Relaxed structures from a DFT study of interstitial Ni at the Ga core of the 90° Shockley partial in GaP (F-43m)

They can include metastable forms and reference structures, such as a clean host or a free molecule. Learned potentials proposed many of the starting structures, and made any amorphous part.

The defect in the dipole's cell (Ga288NiP288, charge +2), relaxed in r2SCAN:
577
Lattice="18.8726 -18.9398 0.0166 21.1277 18.9398 -0.0294 0 0 15.4207" pbc="T T T"
P 15.075 -13.021 0.01
P 21.744 -12.999 0.008
Ga 17.305 -12.225 0.01
P 10.564 -9.866 0.02
P 17.281 -9.861 0.005
Ga 19.509 -9.069 0.004
Ga 28.383 -5.956 0.016
Ga 8.345 -5.821 0.019
P 28.446 -3.59 0.01
P 8.341 -3.372 0.011
Ga 3.682 -2.755 0.009
Ga 1.057 0.409 0.018
Ga 7.36 0.698 0.006
P 34.081 2.709 0.001
Ga 36.307 3.558 -0.013
P 16.026 5.892 -0.005
P 22.684 5.931 -0.008
P 29.43 5.863 0.031
Ga 18.246 6.689 -0.009
Ga 24.929 6.718 -0.002
Ga 31.678 6.679 -0.001
P 18.286 9.049 -0.003
P 11.672 9.053 -0.012
P 24.977 9.092 -0.004
Ga 13.882 9.812 0.022
Ga 20.501 9.855 -0.01
Ga 27.22 9.894 0.008
P 20.474 12.22 -0.013
P 27.225 12.286 -0.008
Ga 16.058 12.941 -0.01
Ga 22.692 13.017 -0.014
P 22.592 15.381 -0.023
Ga 18.135 16.145 -0.023
P 3.326 -0.396 0.059
Ga 29.413 3.473 0.085
P 13.859 12.157 0.065
Ga 30.668 -2.894 0.221
P 31.269 -0.601 0.748
Ni 8.865 -0.841 0.829
P 33.336 -0.604 1.639
Ga 23.402 0.411 1.848
Ga 10.352 0.624 1.845
P 16.327 -16.175 1.933
Ga 18.54 -15.367 1.939
P 18.429 -13.012 1.935
P 25.025 -12.917 1.934
Ga 13.916 -12.266 1.94
Ga 20.641 -12.216 1.938
P 13.916 -9.882 1.935
P 20.615 -9.858 1.93
P 27.219 -9.834 1.916
Ga 16.16 -9.082 1.936
Ga 22.824 -9.054 1.931
Ga 29.445 -9.13 1.926
Ga 9.443 -9.041 1.949
P 29.439 -6.799 1.931
P 16.207 -6.708 1.936
P 22.861 -6.7 1.924
P 9.468 -6.635 1.95
Ga 11.74 -5.888 1.904
Ga 18.452 -5.92 1.928
Ga 25.078 -5.927 1.922
P 18.578 -3.554 1.928
P 25.173 -3.567 1.915
P 4.876 -3.511 1.938
P 11.827 -3.513 1.87
Ga 33.76 -2.925 1.929
Ga 14.13 -2.753 1.907
Ga 27.388 -2.819 1.931
Ga 20.824 -2.748 1.915
P 27.709 -0.459 1.86
P 14.434 -0.398 1.885
P 21.133 -0.394 1.894
Ga 4.477 0.441 1.944
Ga 16.711 0.393 1.891
Ga 37.763 0.409 1.891
P 16.992 2.744 1.909
P 4.069 2.784 1.925
P 23.688 2.762 1.902
P 10.442 2.921 1.897
Ga 32.838 3.428 1.929
Ga 19.227 3.55 1.908
Ga 25.972 3.525 1.912
Ga 12.682 3.611 1.917
P 32.794 5.832 1.918
P 12.736 5.95 1.916
P 19.344 5.909 1.917
P 26.052 5.9 1.919
Ga 14.957 6.691 1.925
Ga 21.571 6.715 1.917
Ga 8.36 6.776 1.885
P 14.978 9.038 1.942
P 21.618 9.08 1.919
P 28.339 9.067 1.936
Ga 17.185 9.831 1.925
Ga 23.848 9.878 1.92
P 17.156 12.187 1.926
P 23.836 12.248 1.915
Ga 19.354 12.995 1.915
Ga 26.07 13.053 1.92
P 19.249 15.356 1.903
Ga 21.443 16.164 1.902
P 21.123 18.526 1.904
Ga 31.637 -6.055 2.035
Ga 7.129 -2.717 2.001
Ga 6.198 3.7 1.96
Ga 28.309 6.672 1.961
P 6.959 -0.337 2.14
P 30.489 2.654 2.063
P 31.596 -3.718 2.169
Ga 29.862 0.365 2.372
P 11.279 -0.39 3.722
Ga 26.6 0.387 3.738
Ga 34.307 0.383 3.712
Ga 21.778 -5.91 3.85
P 28.337 -3.764 3.845
P 21.898 -3.55 3.841
Ga 24.123 -2.761 3.838
Ga 10.735 -2.709 3.812
P 3.366 -0.399 3.841
P 24.39 -0.404 3.808
P 36.608 -0.42 3.757
Ga 1.105 0.409 3.824
Ga 20.033 0.405 3.827
P 34.052 2.732 3.835
P 13.723 2.766 3.83
P 20.321 2.759 3.831
Ga 15.942 3.548 3.845
Ga 36.302 3.545 3.824
Ga 22.573 3.557 3.829
P 22.685 5.923 3.839
P 9.447 6.057 3.823
Ga 11.672 6.748 3.848
Ga 18.252 6.694 3.846
Ga 24.93 6.711 3.843
P 11.67 9.08 3.85
P 18.288 9.051 3.849
P 24.976 9.086 3.845
Ga 20.501 9.855 3.846
P 20.472 12.218 3.842
P 27.226 12.283 3.849
Ga 22.687 13.013 3.84
P 22.584 15.376 3.827
Ga 18.137 16.165 3.821
P 19.651 -16.176 3.863
Ga 21.845 -15.368 3.883
P 15.071 -13.033 3.862
P 21.743 -13.013 3.864
Ga 17.302 -12.234 3.861
Ga 23.932 -12.19 3.88
P 10.562 -9.874 3.873
P 17.283 -9.871 3.858
P 23.905 -9.848 3.862
Ga 12.803 -9.059 3.863
Ga 19.51 -9.075 3.857
Ga 26.115 -9.093 3.851
P 26.122 -6.757 3.851
P 12.836 -6.671 3.857
P 19.555 -6.713 3.851
Ga 28.345 -6.084 3.858
Ga 15.096 -5.894 3.861
Ga 8.345 -5.811 3.891
P 34.852 -3.624 3.872
P 15.196 -3.518 3.87
P 8.367 -3.395 3.911
Ga 3.671 -2.765 3.86
Ga 17.478 -2.749 3.851
P 17.749 -0.392 3.852
Ga 13.498 0.411 3.875
P 27.069 2.717 3.864
P 7.253 2.918 3.876
Ga 9.419 3.746 3.864
P 16.035 5.903 3.852
P 29.424 5.856 3.915
Ga 31.677 6.668 3.853
Ga 13.892 9.802 3.879
Ga 27.218 9.891 3.858
P 13.878 12.137 3.92
Ga 16.059 12.957 3.859
Ga 29.398 3.466 3.981
Ga 30.453 -2.921 4.099
Ga 7.746 0.638 4.209
P 29.881 -0.613 4.641
Ga 9.934 0.612 5.327
P 27.804 -0.602 5.505
P 33.428 -0.47 5.685
Ga 23.366 0.421 5.745
Ga 37.749 0.396 5.691
P 10.513 2.862 5.718
P 21.152 18.54 5.721
P 16.306 -16.186 5.782
Ga 18.527 -15.384 5.791
P 18.421 -13.025 5.79
P 25.029 -12.958 5.811
Ga 13.949 -12.231 5.791
Ga 20.635 -12.227 5.793
P 13.935 -9.861 5.784
P 20.609 -9.867 5.786
P 27.217 -9.832 5.784
Ga 9.443 -9.051 5.805
Ga 16.173 -9.071 5.782
Ga 22.817 -9.061 5.788
Ga 29.44 -9.114 5.799
P 29.439 -6.778 5.805
P 9.459 -6.655 5.812
P 16.219 -6.705 5.774
P 22.85 -6.709 5.781
Ga 25.066 -5.95 5.779
Ga 11.717 -5.85 5.793
Ga 18.46 -5.915 5.774
P 4.812 -3.561 5.79
P 18.589 -3.553 5.765
P 25.14 -3.599 5.774
P 11.771 -3.455 5.801
Ga 27.35 -2.91 5.755
Ga 33.743 -2.835 5.785
Ga 7.023 -2.71 5.812
Ga 14.091 -2.695 5.813
Ga 20.831 -2.746 5.766
P 21.125 -0.393 5.75
Ga 4.298 0.409 5.832
Ga 16.671 0.401 5.81
P 4.053 2.773 5.797
P 17.011 2.752 5.771
P 23.667 2.771 5.765
Ga 19.242 3.548 5.763
Ga 25.937 3.55 5.765
Ga 32.92 3.536 5.801
Ga 6.216 3.638 5.825
Ga 12.718 3.602 5.769
P 12.751 5.947 5.763
P 19.35 5.91 5.771
P 26.038 5.915 5.779
P 32.842 5.903 5.779
Ga 14.966 6.701 5.786
Ga 21.576 6.706 5.768
Ga 28.293 6.692 5.817
Ga 8.353 6.774 5.768
P 14.985 9.046 5.804
P 21.613 9.07 5.772
P 28.33 9.075 5.792
Ga 17.193 9.831 5.778
Ga 23.84 9.857 5.773
P 17.167 12.182 5.776
P 23.812 12.223 5.768
Ga 19.36 13.007 5.767
Ga 26.037 13.017 5.772
P 19.252 15.371 5.752
Ga 21.45 16.175 5.754
Ga 31.646 -6.045 5.86
P 31.615 -3.704 5.944
P 6.479 -0.391 5.896
P 14.373 -0.337 5.91
P 30.683 2.7 5.923
Ga 31.289 0.406 6.227
P 9.766 -0.39 7.457
Ga 10.414 -2.688 7.636
P 24.535 -0.398 7.614
Ga 26.846 0.392 7.573
Ga 34.546 0.367 7.564
P 19.635 -16.178 7.724
Ga 21.831 -15.368 7.731
P 15.076 -13.028 7.719
P 21.743 -13.008 7.722
Ga 17.304 -12.229 7.718
Ga 23.933 -12.173 7.724
P 10.563 -9.869 7.734
P 17.283 -9.865 7.711
P 23.92 -9.825 7.715
Ga 12.808 -9.07 7.712
Ga 19.509 -9.069 7.711
Ga 26.133 -9.048 7.709
P 12.854 -6.691 7.693
P 19.555 -6.705 7.704
P 26.163 -6.699 7.711
Ga 28.384 -5.957 7.726
Ga 8.27 -5.89 7.735
Ga 15.112 -5.915 7.702
Ga 21.778 -5.901 7.705
P 15.24 -3.552 7.69
P 28.448 -3.59 7.72
P 34.847 -3.648 7.699
P 8.187 -3.526 7.741
P 21.904 -3.538 7.696
Ga 3.663 -2.756 7.728
Ga 17.508 -2.76 7.695
Ga 24.133 -2.745 7.694
P 17.834 -0.41 7.68
P 36.756 -0.425 7.651
Ga 1.056 0.4 7.728
Ga 20.063 0.408 7.674
P 27.103 2.737 7.669
P 34.08 2.707 7.71
P 7.328 2.783 7.711
P 20.328 2.762 7.694
P 13.812 2.887 7.701
Ga 16.005 3.611 7.702
Ga 22.57 3.565 7.694
Ga 36.307 3.552 7.695
Ga 9.48 3.656 7.659
P 22.679 5.924 7.701
P 29.428 5.861 7.741
P 9.456 5.991 7.673
P 16.074 5.951 7.71
Ga 11.67 6.725 7.691
Ga 18.281 6.724 7.702
Ga 24.921 6.703 7.708
Ga 31.676 6.677 7.71
P 11.672 9.059 7.698
P 18.301 9.075 7.708
P 24.958 9.069 7.706
Ga 13.884 9.817 7.733
Ga 20.511 9.867 7.701
Ga 27.194 9.857 7.72
P 20.474 12.228 7.698
P 27.172 12.229 7.707
Ga 16.06 12.944 7.7
Ga 22.688 13.017 7.697
P 22.579 15.378 7.689
Ga 18.14 16.147 7.685
P 3.307 -0.401 7.783
Ga 7.572 0.399 7.808
Ga 29.411 3.472 7.794
P 13.861 12.161 7.775
Ga 30.67 -2.894 7.931
Ga 13.378 0.589 7.912
P 31.272 -0.6 8.458
Ga 11.168 0.6 9.016
P 33.34 -0.603 9.348
P 11.79 -3.443 9.502
P 16.32 -16.178 9.644
Ga 18.531 -15.37 9.648
P 18.425 -13.014 9.645
P 25.036 -12.972 9.631
Ga 13.916 -12.272 9.646
Ga 20.636 -12.215 9.642
P 13.92 -9.889 9.637
P 20.613 -9.856 9.638
P 27.217 -9.841 9.627
Ga 16.163 -9.087 9.639
Ga 29.441 -9.13 9.636
Ga 22.821 -9.047 9.636
P 29.438 -6.799 9.642
P 16.214 -6.716 9.632
P 22.859 -6.693 9.632
Ga 18.456 -5.92 9.632
Ga 25.076 -5.921 9.634
Ga 11.723 -5.836 9.586
P 18.589 -3.555 9.626
P 25.171 -3.562 9.625
Ga 33.762 -2.925 9.64
Ga 27.387 -2.818 9.64
Ga 14.14 -2.712 9.593
Ga 20.832 -2.744 9.621
P 27.705 -0.458 9.569
P 14.648 -0.394 9.629
P 21.147 -0.39 9.596
Ga 16.842 0.397 9.63
Ga 23.41 0.413 9.555
Ga 37.758 0.406 9.602
P 4.066 2.77 9.636
P 10.55 2.841 9.552
P 17.039 2.758 9.626
P 23.689 2.764 9.614
Ga 32.837 3.426 9.64
Ga 25.972 3.525 9.624
Ga 6.23 3.62 9.607
Ga 19.255 3.559 9.627
Ga 12.714 3.681 9.603
P 32.793 5.829 9.629
P 19.36 5.918 9.63
P 26.051 5.898 9.631
P 12.764 6.003 9.631
Ga 14.982 6.722 9.637
Ga 21.58 6.718 9.631
Ga 8.357 6.765 9.59
P 21.618 9.081 9.631
P 28.338 9.063 9.648
Ga 17.195 9.846 9.637
Ga 23.844 9.872 9.633
P 17.159 12.198 9.638
P 23.821 12.239 9.629
Ga 19.358 13 9.628
Ga 26.049 13.041 9.635
P 19.247 15.359 9.617
Ga 21.44 16.166 9.617
P 21.114 18.526 9.616
Ga 9.444 -9.038 9.665
P 9.461 -6.637 9.654
Ga 31.637 -6.055 9.746
P 4.838 -3.53 9.661
Ga 7.065 -2.686 9.702
Ga 4.447 0.418 9.698
Ga 28.309 6.67 9.673
P 14.991 9.061 9.655
P 30.487 2.654 9.773
P 31.597 -3.717 9.88
P 6.734 -0.33 9.855
Ga 29.86 0.365 10.08
P 11.337 -0.353 11.22
Ga 34.305 0.382 11.423
P 12.842 -6.674 11.524
P 15.22 -3.541 11.539
Ga 24.122 -2.757 11.55
Ga 10.772 -2.651 11.472
P 24.388 -0.4 11.523
P 36.605 -0.419 11.471
Ga 13.547 0.384 11.522
Ga 26.599 0.387 11.451
P 34.05 2.731 11.546
P 13.736 2.761 11.515
Ga 15.945 3.546 11.543
Ga 36.299 3.544 11.535
Ga 22.582 3.562 11.548
Ga 9.463 3.691 11.475
P 9.461 6.019 11.507
P 22.574 15.371 11.548
Ga 18.135 16.165 11.535
P 19.641 -16.174 11.573
Ga 21.834 -15.361 11.567
P 15.069 -13.034 11.572
P 21.737 -13.008 11.569
Ga 17.3 -12.234 11.57
Ga 23.929 -12.191 11.551
P 10.564 -9.873 11.584
P 17.282 -9.87 11.566
P 23.903 -9.848 11.559
Ga 12.806 -9.06 11.555
Ga 19.509 -9.074 11.565
Ga 26.114 -9.093 11.556
P 26.121 -6.757 11.561
P 19.554 -6.711 11.56
Ga 28.343 -6.083 11.568
Ga 15.105 -5.908 11.554
Ga 21.776 -5.907 11.559
Ga 8.35 -5.777 11.585
P 28.336 -3.764 11.556
P 34.851 -3.624 11.585
P 21.897 -3.547 11.552
P 8.38 -3.353 11.592
Ga 3.656 -2.764 11.579
Ga 17.5 -2.755 11.551
P 3.302 -0.405 11.574
P 17.844 -0.404 11.583
Ga 1.069 0.407 11.553
Ga 20.094 0.406 11.555
P 27.069 2.718 11.577
P 20.336 2.763 11.555
P 7.282 2.895 11.558
P 16.044 5.904 11.561
P 22.691 5.927 11.554
P 29.424 5.857 11.628
Ga 18.258 6.695 11.556
Ga 24.935 6.715 11.557
Ga 31.678 6.668 11.565
Ga 11.67 6.757 11.55
P 11.668 9.087 11.563
P 18.29 9.052 11.561
P 24.981 9.091 11.557
Ga 13.891 9.805 11.59
Ga 20.502 9.855 11.559
Ga 27.222 9.899 11.566
P 13.877 12.139 11.633
P 20.47 12.217 11.556
P 27.233 12.292 11.556
Ga 16.058 12.959 11.572
Ga 22.684 13.01 11.555
Ga 29.398 3.467 11.693
Ga 30.452 -2.921 11.809
Ga 7.755 0.599 11.837
P 29.88 -0.613 12.351
Ga 10.011 0.597 12.881
P 27.804 -0.602 13.216
P 11.834 -3.514 13.426
P 33.426 -0.47 13.398
Ga 37.735 0.398 13.412
P 10.49 2.857 13.393
Ga 12.689 3.595 13.424
Ga 6.191 3.693 13.445
Ga 8.364 6.763 13.444
P 21.131 18.539 13.449
P 16.303 -16.183 13.495
Ga 18.524 -15.379 13.5
P 18.419 -13.02 13.501
P 25.022 -12.921 13.492
Ga 13.949 -12.228 13.5
Ga 20.633 -12.222 13.498
P 13.933 -9.856 13.487
P 20.606 -9.863 13.496
P 27.221 -9.84 13.485
Ga 16.173 -9.072 13.492
Ga 22.816 -9.062 13.489
Ga 29.44 -9.112 13.51
Ga 9.445 -9.04 13.513
P 29.437 -6.777 13.517
P 16.218 -6.707 13.483
P 22.848 -6.709 13.489
P 9.473 -6.634 13.505
Ga 25.065 -5.95 13.489
Ga 11.744 -5.887 13.466
Ga 18.46 -5.919 13.487
P 18.59 -3.557 13.479
P 25.138 -3.599 13.485
P 4.85 -3.537 13.501
Ga 27.349 -2.91 13.466
Ga 14.133 -2.758 13.481
Ga 33.741 -2.834 13.497
Ga 7.076 -2.683 13.511
Ga 20.833 -2.749 13.482
P 14.447 -0.404 13.521
P 21.143 -0.396 13.489
Ga 4.279 0.43 13.517
Ga 16.729 0.394 13.5
Ga 23.379 0.422 13.471
P 16.996 2.746 13.481
P 4.048 2.79 13.486
P 23.673 2.773 13.483
Ga 19.235 3.548 13.48
Ga 32.92 3.536 13.513
Ga 25.941 3.554 13.48
P 12.745 5.939 13.465
P 19.347 5.909 13.484
P 26.042 5.92 13.492
P 32.843 5.903 13.49
Ga 14.959 6.692 13.487
Ga 21.576 6.709 13.482
Ga 28.296 6.698 13.529
P 14.982 9.038 13.514
P 21.618 9.073 13.485
P 28.336 9.084 13.501
Ga 17.19 9.825 13.488
Ga 23.847 9.867 13.485
P 17.164 12.177 13.489
P 23.827 12.235 13.481
Ga 19.356 13.003 13.481
Ga 26.057 13.037 13.479
P 19.248 15.367 13.467
Ga 21.443 16.174 13.471
Ga 31.644 -6.044 13.572
P 6.494 -0.355 13.573
P 30.684 2.7 13.634
P 31.613 -3.703 13.656
Ga 31.288 0.406 13.938
P 10.805 -0.352 15.077
Ga 10.716 -2.716 15.348
P 24.542 -0.401 15.335
Ga 26.851 0.391 15.287
Ga 34.541 0.369 15.279
Ga 9.472 3.677 15.328
P 19.644 -16.171 15.432
Ga 21.838 -15.355 15.43
Ga 23.93 -12.16 15.423
P 23.919 -9.817 15.42
Ga 12.812 -9.075 15.421
Ga 26.137 -9.053 15.411
P 12.857 -6.698 15.402
P 19.552 -6.706 15.42
P 26.163 -6.703 15.418
Ga 15.115 -5.924 15.416
Ga 21.778 -5.908 15.418
P 34.843 -3.651 15.41
P 15.237 -3.56 15.408
P 21.902 -3.544 15.412
Ga 17.505 -2.769 15.41
Ga 24.132 -2.748 15.407
P 17.807 -0.415 15.411
P 36.748 -0.427 15.37
Ga 13.313 0.441 15.399
Ga 20.049 0.406 15.401
P 27.107 2.737 15.381
P 13.669 2.778 15.39
P 20.321 2.76 15.407
P 7.255 2.975 15.41
Ga 15.92 3.533 15.406
Ga 22.569 3.569 15.407
P 9.451 6.004 15.375
Ga 11.672 6.719 15.394
